First-principles data

a-In–Ga–Zn–O with cation ratio In:Ga:Zn = 5:1:3, In atom (bonded to 5 O; 3.55 Å from the defect) at an O vacancy holding one H (charge +1; as H on metal; the missing O was bonded to 2 In and 2 Zn; nearest metals Zn at 1.8 Å, In at 2.2 Å, In at 2.2 Å, Zn at 2.9 Å and Zn at 3.5 Å) by HSE06 on r2SCAN geometries (remark: such values missed their lab check, which had only other elements; a learned potential made the glass) => QCC C_Q for In-115 -167 MHz
a-In–Ga–Zn–O with cation ratio In:Ga:Zn = 10:1:1, In atom (bonded to 5 O; 3.20 Å from the defect) at an O vacancy with one H 2.5 Å away (charge -1; as H on metal; the missing O was bonded to 2 In and 1 Ga; the metals nearest to the vacant site are In at 1.4 Å, Ga at 1.6 Å, In at 2.2 Å, In at 3.2 Å and In at 3.5 Å) by r²SCAN (remark: such values missed their lab check, which had only other elements; a learned potential made the glass; metals trap two of the electrons, and in HSE06 such forms are almost never as stable as charge +1) => QCC C_Q for In-115 -244 MHz, EFG asymmetry parameter η 0.32
a-In–Ga–Zn–O with cation ratio In:Ga:Zn = 3:2:1, In atom (bonded to 6 O; to 5 O without the defect; 3.08 Å from the defect) at interstitial H (charge -1; as a hydroxyl; nearest metals Zn at 2.2 Å, Zn at 2.4 Å, Zn at 2.5 Å, In at 3.0 Å and In at 3.1 Å) by LAK on r2SCAN geometries (remark: such values missed their lab check, which had only other elements; a learned potential made the glass; the structure isn't a minimum in HSE06; it may ionize in a larger cell; metals trap two of the electrons, and in HSE06 such forms are almost never as stable as charge +1; the sign means little, as η is near 1) => QCC C_Q for In-115 139 MHz
amorphous In-Zn oxide (In:Zn = 5:1), In atom (bonded to 5 O and 1 H; to 6 O without the defect; 2.03 Å from the defect) at interstitial H (charge -1; as H on metal; nearest metals In at 1.9 Å, In at 2.0 Å, Zn at 2.7 Å, In at 2.9 Å and In at 3.5 Å) by LAK on r2SCAN geometries (remark: such values missed their lab check, which had only other elements; a learned potential made the glass; usually not the lowest form at this charge; includes a lasting rearrangement of the glass) => QCC C_Q for In-115 -95 MHz
a-In–Ga–Zn–O with cation ratio In:Ga:Zn = 3:1:1, In atom (bonded to 5 O; to 6 O without the defect; 2.58 Å from the defect) at interstitial H (charge -1; as a hydroxyl; nearest metals Zn at 2.4 Å, In at 2.6 Å, Ga at 2.6 Å, In at 2.7 Å and In at 2.9 Å) by LAK on r2SCAN geometries (remark: such values missed their lab check, which had only other elements; a learned potential made the glass; metals trap two of the electrons, and in HSE06 such forms are almost never as stable as charge +1; includes a lasting rearrangement of the glass) => QCC C_Q for In-115 185 MHz
amorphous In-Ga-Zn oxide (In:Ga:Zn = 2:3:1), In atom (bonded to 5 O; 3.28 Å from the defect) at an O vacancy (charge 0; the missing O was bonded to 1 In, 1 Ga and 1 Zn; nearest metals In at 1.8 Å, Ga at 2.0 Å, Zn at 2.2 Å, In at 3.3 Å and In at 3.5 Å) by r²SCAN (remark: such values missed their lab check, which had only other elements; a learned potential made the glass; includes a lasting rearrangement of the glass; the sign means little, as η is near 1) => QCC C_Q for In-115 -127 MHz, EFG asymmetry parameter η 0.93
amorphous InGaZnO4 quenched at 3 K/ps, In atom (bonded to 5 O; 3.77 Å from the defect) at an O vacancy (charge +2; the missing O was bonded to 2 Ga and 2 Zn; nearest metals Ga at 2.1 Å, Zn at 2.2 Å, Zn at 2.3 Å, Ga at 2.4 Å and In at 3.4 Å) by LAK on r2SCAN geometries (remark: such values missed their lab check, which had only other elements; a learned potential made the glass) => QCC C_Q for In-115 -251 MHz
a-In-Ga-O (cation ratio In:Ga = 1:1), In atom (bonded to 6 O; 3.43 Å from the defect) at interstitial H (charge -1; as a hydroxyl; nearest metals Ga at 2.4 Å, Ga at 2.6 Å, Ga at 2.6 Å, In at 2.7 Å and In at 3.4 Å) by r²SCAN (remark: such values missed their lab check, which had only other elements; a learned potential made the glass; metals trap two of the electrons, and in HSE06 such forms are almost never as stable as charge +1) => QCC C_Q for In-115 128 MHz, EFG asymmetry parameter η 0.88
a-In-Zn-O (cation ratio In:Zn = 1:1), In atom (bonded to 5 O at 2.11 to 2.18 Å), defect-free, melt-quenched sample 6 by LAK on r2SCAN geometries (remark: such values missed their lab check, which had only other elements; a learned potential made the glass) => QCC C_Q for In-115 131 MHz
a-In–Ga–Zn–O with cation ratio In:Ga:Zn = 4:1:1, In atom (neighbours O at 2.16, 2.22, 2.27, 2.32 and 2.49 Å; H at 1.78 Å; nearest metal Zn at 3.15 Å; 1.78 Å from the defect) at two interstitial H from a split H2 (charge 0; as one H on metal and a hydroxyl; the metals nearest to either H are In at 1.8 Å, In at 2.6 Å, In at 2.6 Å, In at 2.6 Å and In at 2.7 Å) by LAK on r2SCAN geometries (remark: such values missed their lab check, which had only other elements; a learned potential made the glass) => QCC C_Q for In-115 -350 MHz, EFG asymmetry parameter η 0.34
a-In-Zn-O (cation ratio In:Zn = 1:2), In atom (bonded to 5 O; 2.64 Å from the defect) at interstitial H (charge +1; as a hydroxyl; nearest metals Zn at 2.4 Å, Zn at 2.4 Å, Zn at 2.5 Å, Zn at 2.6 Å and In at 2.6 Å) by HSE06 on r2SCAN geometries (remark: such values missed their lab check, which had only other elements; a learned potential made the glass) => QCC C_Q for In-115 400 MHz
a-In-Ga-O (cation ratio In:Ga = 2:1), In atom (with a share of the trapped electrons; neighbours O at 2.18, 2.20, 2.23 and 2.27 Å; nearest metal Ga at 2.64 Å; 2.55 Å from the defect) at interstitial H (charge -1; as a hydroxyl; nearest metals In at 2.6 Å, In at 2.8 Å, In at 2.8 Å, In at 2.8 Å and Ga at 2.8 Å) by r²SCAN (remark: such values missed their lab check, which had only other elements; a learned potential made the glass; metals trap two of the electrons, and in HSE06 such forms are almost never as stable as charge +1; includes a lasting rearrangement of the glass) => QCC C_Q for In-115 -201 MHz, EFG asymmetry parameter η 0.58
a-In–Ga–Zn–O with cation ratio In:Ga:Zn = 1:4:1, In atom (bonded to 5 O; 3.27 Å from the defect) at an O vacancy holding one H (charge -1; as H on metal; the missing O was bonded to 3 Ga; nearest metals Ga at 1.6 Å, Ga at 1.7 Å, Ga at 2.1 Å, Ga at 3.4 Å and Ga at 3.5 Å) by HSE06 on r2SCAN geometries (remark: such values missed their lab check, which had only other elements; a learned potential made the glass; metals trap two of the electrons, and in HSE06 such forms are almost never as stable as charge +1) => QCC C_Q for In-115 -325 MHz
a-In-Zn-O (cation ratio In:Zn = 2:1), In atom (neighbours O at 2.06, 2.09, 2.11, 2.20, 2.35 and 2.35 Å; nearest metal In at 2.99 Å; 2.77 Å from the defect) at interstitial H (charge +1; as a hydroxyl; nearest metals Zn at 2.4 Å, In at 2.8 Å, In at 2.8 Å, In at 2.9 Å and In at 3.2 Å) by LAK on r2SCAN geometries (remark: such values missed their lab check, which had only other elements; a learned potential made the glass) => QCC C_Q for In-115 -232 MHz, EFG asymmetry parameter η 0.41
a-In–Ga–Zn–O with cation ratio In:Ga:Zn = 3:1:2, In atom (bonded to 5 O; to 6 O without the defect; 2.59 Å from the defect) at an O vacancy (charge +2; the missing O was bonded to 2 In, 1 Ga and 1 Zn; nearest metals In at 1.9 Å, Ga at 2.0 Å, In at 2.6 Å, In at 2.9 Å and Zn at 3.2 Å) by LAK on r2SCAN geometries (remark: such values missed their lab check, which had only other elements; a learned potential made the glass; includes a lasting rearrangement of the glass) => QCC C_Q for In-115 -267 MHz
a-In–Ga–Zn–O with cation ratio In:Ga:Zn = 2:1:3, In atom (bonded to 6 O at 2.11 to 2.24 Å), defect-free, melt-quenched sample 4 by LAK on r2SCAN geometries (remark: such values missed their lab check, which had only other elements; a learned potential made the glass) => QCC C_Q for In-115 -145 MHz
a-In–Ga–Zn–O with cation ratio In:Ga:Zn = 5:1:6, In atom (bonded to 6 O; 3.73 Å from the defect) at an O vacancy (charge +2; the missing O was bonded to 3 In; nearest metals In at 2.1 Å, In at 2.3 Å, In at 2.4 Å, In at 3.0 Å and In at 3.2 Å) by HSE06 on r2SCAN geometries (remark: such values missed their lab check, which had only other elements; a learned potential made the glass) => QCC C_Q for In-115 -335 MHz
amorphous In-Ga oxide (In:Ga = 3:1), In atom (bonded to 5 O; to 6 O without the defect; 3.87 Å from the defect) at interstitial H (charge -1; as H on metal; nearest metals In at 1.8 Å, In at 2.0 Å, Ga at 2.9 Å, In at 3.1 Å and In at 3.3 Å) by HSE06 on r2SCAN geometries (remark: such values missed their lab check, which had only other elements; a learned potential made the glass; usually not the lowest form at this charge) => QCC C_Q for In-115 -252 MHz
a-In–Ga–Zn–O with cation ratio In:Ga:Zn = 2:1:2, In atom (bonded to 5 O at 2.08 to 2.22 Å), defect-free, melt-quenched sample 5 by r2SCAN with semicore states (remark: such values missed their lab check, which had only other elements; a learned potential made the glass) => QCC C_Q for In-115 183 MHz
a-In–Ga–Zn–O with cation ratio In:Ga:Zn = 1:3:2, In atom (neighbours O at 2.09, 2.12, 2.14 and 2.22 Å; H at 1.79 Å; nearest metal Zn at 3.03 Å; 1.79 Å from the defect) at an O vacancy with one H 2.5 Å away (charge -1; as H on metal; the missing O was bonded to 2 In, 1 Ga and 1 Zn; the metals nearest to the vacant site are In at 1.8 Å, In at 1.9 Å, Ga at 2.3 Å, Zn at 2.5 Å and Zn at 3.7 Å) by HSE06 on r2SCAN geometries (remark: such values missed their lab check, which had only other elements; a learned potential made the glass; metals trap two of the electrons, and in HSE06 such forms are almost never as stable as charge +1) => QCC C_Q for In-115 -109 MHz, EFG asymmetry parameter η 0.64
a-In-Ga-O (cation ratio In:Ga = 1:2), In atom (bonded to 5 O at 2.02 to 2.22 Å), defect-free, melt-quenched sample 3 by r2SCAN with semicore states (remark: such values missed their lab check, which had only other elements; a learned potential made the glass) => QCC C_Q for In-115 361 MHz
a-In-Ga-O (cation ratio In:Ga = 1:5), In atom (bonded to 6 O at 2.08 to 2.26 Å), defect-free, melt-quenched sample 3 by r2SCAN with semicore states (remark: such values missed their lab check, which had only other elements; a learned potential made the glass; the sign means little, as η is near 1) => QCC C_Q for In-115 152 MHz
a-In–Ga–Zn–O with cation ratio In:Ga:Zn = 1:2:1, In atom (bonded to 5 O at 2.06 to 2.19 Å), defect-free, melt-quenched sample 8 by LAK on r2SCAN geometries (remark: such values missed their lab check, which had only other elements; a learned potential made the glass) => QCC C_Q for In-115 77 MHz
a-In2O3, In atom (bonded to 6 O; 2.68 Å from the defect) at interstitial H (charge +1; as a hydroxyl; nearest metals In at 2.7 Å, In at 2.7 Å, In at 2.7 Å, In at 3.2 Å and In at 3.8 Å) by HSE06 on r2SCAN geometries (remark: such values missed their lab check, which had only other elements; a learned potential made the glass; the structure isn't a minimum in HSE06) => QCC C_Q for In-115 256 MHz
amorphous In-Zn oxide (In:Zn = 1:5), In atom (bonded to 5 O; 2.71 Å from the defect) at an O vacancy (charge +2; the missing O was bonded to 1 In and 3 Zn; nearest metals Zn at 1.7 Å, Zn at 1.9 Å, Zn at 2.5 Å, In at 2.7 Å and Zn at 3.3 Å) by HSE06 on r2SCAN geometries (remark: such values missed their lab check, which had only other elements; a learned potential made the glass; includes a lasting rearrangement of the glass) => QCC C_Q for In-115 -258 MHz